First-principles data

MACE-MPA-0 (machine-learned potential) gives BaNdN in P4/nmm (remark: doubtful: it relaxed to a cell whose proportions differ from the given one's by over 8%) a mean atomic volume of 34.2 Å³/atom.